Calculated properties

r2SCAN+D3(BJ) gives BiSbSe2 (space group P3m1) (remark: doubtful: it includes the strain energy of another functional's geometry) an energy of formation of -0.32 eV/atom. MACE-MPA-0+D3(BJ) (machine-learned potential) predicts that Cs2BaPbI6 (space group P4/mmm) has an energy of formation of -1.60 eV/atom. PET-OMat-S (machine-learned potential) gives C₂Si₅ (space group Imma) an energy of formation of 0.32 eV/atom. LDA gives LaRu₂Cd₂B (space group P4/mmm) an energy of formation of -0.13 eV/atom.